Simulation summary

formula; symmetry; case; experiment; functional; remark; result
Ba4Ta6O19; I23; -; -; r²SCAN; -; B_0 91 GPa
Ba2NdAg2; P4/mbm; -; -; GGA-PBEsol; -; volume 33.0 A^3/atom
Zn15PdSn8O32; P-1; -; -; r2SCANh; -; "calculated SOC-corrected band gap 0.94 eV; mass density 6.53 g/cc; E_hull (compound itself excluded from the hull) 49 meV atom⁻¹"
GaAlAs2O8; P-31m; -; -; HSE; -; calculated bandgap 3.95 eV
Co3NiSi4(10-11) surface; R3; spin polarization neglected; -; r²SCAN; -; surface energy per unit area 1.70 J/m2
Ta5Si4; Pnma; spin polarization neglected; -; r²SCAN; -; ΔH_f -0.52 eV atom⁻¹
Al3AsSe3; Cmc21; Zr on Al's site; -; the study of a defect in HSE06 (with r2SCAN+rVV10's lattice and size correction); -; "zirconium donor binding energy below the conduction band edge with the HSE06 hybrid functional 1.02 eV; defect acceptor ionization energy E_A − E_V calculated with HSE06 2.44 eV; depth of the deepest CTL from the closest band edge (HSE06 hybrid functional) 1.02 eV"
LiLa3Mg2Ag3As6; P31m; neutral lanthanum vacancy defect, La-rich conditions; -; r²SCAN; -; formation energy E_f 6.71 eV
Zn2TiO4; Imma; -; Zn2TiO4 (spinel, Fd-3m): formation enthalpy = -1652.1 kJ/mol (298.15 K); HSE; -; ΔH_f -2.23 eV atom⁻¹
Ba2Sc8Ir5Cu3(001) surface; I4/mmm; -; -; r²SCAN; -; surface energy per unit area 0.18 J/m2
LiHg22Cd8CmS32; P-42m; -; -; r2SCAN+rVV10; the magnetic order is undecided; "highest magnetic moment on any atom 6.65 μ_B; saturation magnetization 0.05 T; energy gain of the FM state over the most stable alternative spin configuration 0.0 meV per magnetic atom"
ScGa3O6; R3; -; -; r²SCAN; -; "elastic shear modulus 92 GPa; E 241 GPa"